1. AlBN2 (space group P3m1), (11-20) surface, 5.7 Å film: PW91 (remark: doubtful: it includes the strain energy of another functional's geometry) specific surface energy 0.73 J m-2
2. tetragonal NbTiN2(001) (space group I41/amd, No. 141), slab thickness = 4.3 Å: MACE-MPA-0 (machine-learned potential) specific surface energy 1.37 J m-2
3. monoclinic ordered Ge0.5Si0.5P(010) (space group Cm, No. 8), slab thickness = 3.5 Å: PBEsol specific surface energy 0.68 J m-2
4. hexagonal TiSiC2(11-20) (space group P63mc, No. 186), slab thickness = 8.1 Å: PBEsol specific surface energy 2.18 J m-2